monoclinic AgSe4Y5 (space group C2/m)
functional: r2SCAN
bulk modulus: 74 GPa